Simulation summary

According to PBEsol+DMFT, MnBa$_{2}$S$_{4}$ in Fmmm (remark: not the ground state) has a max. long-lived d moment (PM state) of 3.501 μ_B and a largest instantaneous d-electron local moment of 3.699 μ_B.

At the PBEsol+DMFT level, NiSrBaSbO$_{6}$ in F$\bar{4}$3m (+2% isotropic strain within the (001) plane) shows a max. long-lived d moment (PM state) of 0.731 μ_B, a largest instantaneous d-electron local moment of 1.401 μ_B and a mass enhancement m*/m of 2.673.

At the PBEsol+DMFT level, Pd6SbTe2 in I4mm shows a max. long-lived d moment (PM state) of 0.029 μ_B, a largest instantaneous d-electron local moment of 0.720 μ_B and a mass enhancement m*/m of 1.040.

At the PBEsol+DMFT level, AlMo$_{5}$Ti$_{4}$ in P4/mmm shows a max. long-lived d moment (PM state) of 0.172 μ_B, a largest instantaneous d-electron local moment of 1.789 μ_B and a mass enhancement m*/m of 1.149.